Computed values

Task: estimate the r2SCAN meta-GGA result for rhombohedral In3Ga2As5 (R3m, rhombohedral) (ε_biax = +1.6% in the (11-20) plane).
Answer: strain energy 5.015 meV per atom and average in-plane stress (tensile positive) 1.937 GPa

Task: estimate the MACE-MPA-0 (machine-learned potential) result for tetragonal MnFe2Ga (I4/mmm, tetragonal) (ε_biax = +0.75% in the (001) plane).
Answer: strain energy 0.316 meV per atom and average in-plane stress (tensile positive) 0.594 GPa

Task: estimate the MACE-MPA-0 (machine-learned potential) result for RhIr3O8 (Cmmm) (+1.12% shear strain between [001] and [010]).
Answer: strain energy 0.411 meV per atom and shearing stress 1.063 GPa

Q: What does r2SCAN meta-GGA give for CdZnTe2 (Pmn21) (+2% biaxial strain in the (001) plane)?
A: The strain energy is 6.614 meV per atom and the average in-plane stress (tensile positive) is 1.684 GPa.

Q: What does PBE+D3(BJ) give for MoSSe (P-6m2) (+0.75% biaxial strain in the (0001) plane)?
A: The strain energy is 1.400 meV per atom and the average in-plane stress (tensile positive) is 1.831 GPa.

Task: estimate the DFT (PBEsol) result for Sr2HfTiO6 (Fm-3m) (-1% biaxial strain in the (001) plane).
Answer: strain energy 3.448 meV per atom and average in-plane stress (tensile positive) -4.206 GPa

Task: estimate the PET-OMAD-S (machine-learned potential) result for NbWCN (Pmm2) (+1.5% shear strain between [001] and [010]).
Answer: strain energy 1.382 meV per atom and shearing stress 2.775 GPa

Task: estimate the DFT-LDA result for rhombohedral BaHfN2 (R3m, rhombohedral) (ε_biax = -2.4% in the (0001) plane).
Answer: strain energy 14.79 meV per atom and average in-plane stress (tensile positive) -5.487 GPa

Task: estimate the PET-OMAD-S (machine-learned potential) result for NbBSi2 (R3m) (+1.5% biaxial strain in the (0001) plane).
Answer: strain energy 2.599 meV per atom and average in-plane stress (tensile positive) 1.902 GPa

Q: What does PET-OMat-S (machine-learned potential) give for hexagonal SnGe (P-6m2, hexagonal) (ε_biax = +1% in the (11-20) plane)?
A: The strain energy is 1.759 meV per atom and the average in-plane stress (tensile positive) is 0.922 GPa.

Task: estimate the MACE-MPA-0 (machine-learned potential) result for hcp scandium (ε_biax = +1.5% in the (10-10) plane).
Answer: strain energy 3.124 meV per atom and average in-plane stress (tensile positive) 1.346 GPa

Task: estimate the DFT (PBEsol) result for cubic antiperovskite Ca3SbN (uniaxially strained by -2% along [110]).
Answer: strain energy 3.567 meV per atom and σ (uniaxial, tension positive) -2.613 GPa

Task: estimate the r2SCAN meta-GGA result for HfZrO4 (I-4m2) (+3% shear strain between [110] and [001]).
Answer: strain energy 0.951 meV per atom and shearing stress 0.722 GPa

Q: What does PET-OMat-S (machine-learned potential) give for trigonal GeSi14C (P3m1, trigonal) (uniaxially strained by +0.8% along [11-20])?
A: The strain energy is 0.473 meV per atom and the σ (uniaxial, tension positive) is 1.049 GPa.

Q: What does RPBE give for monoclinic Cd2Hg2SeTe3 (Cm, monoclinic) (strained +2.25% in shear between [100] and [010])?
A: The strain energy is 0.565 meV per atom and the shearing stress is 0.229 GPa.

Task: estimate the optB88-vdW result for trigonal ZrSSe (P3m1, trigonal) (uniaxially strained by -2.4% along [11-20]).
Answer: strain energy 5.341 meV per atom and σ (uniaxial, tension positive) -2.992 GPa

Q: What does GFN1-xTB (tight binding) give for monoclinic In3GaN4 (C2/m, monoclinic) (+1.6% biaxial strain parallel to (001), zero out-of-plane strain)?
A: The strain energy is 5.865 meV per atom and the average in-plane stress (tensile positive) is 4.198 GPa.

Task: estimate the SevenNet-l3i5 (machine-learned potential) result for Os2P2NCl (Pc) (-1.5% uniaxial strain along [010]).
Answer: strain energy 1.795 meV per atom and σ (uniaxial, tension positive) -2.084 GPa

Task: estimate the MACE-MPA-0 (machine-learned potential) result for O2-type LCO (-2.25% biaxial strain parallel to (0001), zero out-of-plane strain).
Answer: strain energy 12.47 meV per atom and average in-plane stress (tensile positive) -10.94 GPa

Task: estimate the DFT (PBEsol) result for paraelectric lithium niobate (R-3c, rhombohedral) (uniaxially strained by +3% along [1-100]).
Answer: strain energy 6.201 meV per atom and σ (uniaxial, tension positive) 6.505 GPa

Task: estimate the DFT (PBE) result for cubic calcium fluoride (Fm-3m, cubic) (ε_biax = -1% in the (001) plane).
Answer: strain energy 1.973 meV per atom and average in-plane stress (tensile positive) -1.786 GPa

Q: What does MACE-MPA-0 (machine-learned potential) give for Ag3Cu3Al2 (R-3m) (-3.6% biaxial strain in the (0001) plane, other dimensions held)?
A: The strain energy is 35.78 meV per atom and the average in-plane stress (tensile positive) is -11.95 GPa.

Q: What does DFT (PBEsol) give for orthorhombic TiSnS4 (Imma, orthorhombic) (strained +5.4% in shear between [010] and [001])?
A: The strain energy is 6.385 meV per atom and the shearing stress is 1.764 GPa.

Task: estimate the DFT (PBEsol) result for alpha-magnesium antimonide (ε_biax = -0.5% in the (11-20) plane).
Answer: strain energy 0.302 meV per atom and average in-plane stress (tensile positive) -0.376 GPa

Task: estimate the PET-OMat-S (machine-learned potential) result for rhombohedral Ti2Ru4PtAl3 (R3m, rhombohedral) (uniaxially strained by -1.5% along [0001]).
Answer: strain energy 2.723 meV per atom and σ (uniaxial, tension positive) -4.165 GPa

Task: estimate the DFT (PBEsol) result for W2MoSi6 (C222) (+2.4% biaxial strain in the (100) plane).
Answer: strain energy 23.54 meV per atom and average in-plane stress (tensile positive) 11.35 GPa

Q: What does PET-MAD-S 1.6 (machine-learned potential) give for trigonal Ag7In3 (P3m1, trigonal) (under uniaxial strain of +1.6% in the [0001] direction, other dimensions fixed)?
A: The strain energy is 1.096 meV per atom and the σ (uniaxial, tension positive) is 1.076 GPa.

Q: What does PET-OMat-S (machine-learned potential) give for cubic GeSn5N8 (F-43m, cubic) (under uniaxial strain of +3% in the [001] direction, other dimensions fixed)?
A: The strain energy is 8.634 meV per atom and the σ (uniaxial, tension positive) is 6.929 GPa.

Q: What does DFT (PBEsol) give for cubic Be4ReGa (F-43m, cubic) (uniaxially strained by +3% along [111]) (remark: doubtful)?
A: The strain energy is 1.596 meV per atom.

Task: estimate the r2SCAN+D4 result for indium arsenide (ε_biax = +3% in the (110) plane).
Answer: strain energy 17.33 meV per atom and average in-plane stress (tensile positive) 3.227 GPa

Q: What does PBE+D3(BJ) give for monoclinic In2SeS (Pm, monoclinic) (ε_biax = +2.4% in the (001) plane)?
A: The strain energy is 7.569 meV per atom and the average in-plane stress (tensile positive) is 1.754 GPa.

Task: estimate the PBE+D3(BJ) result for beta-tin-type indium antimonide (ε_biax = +1.6% in the (001) plane) (remark: doubtful).
Answer: strain energy 5.639 meV per atom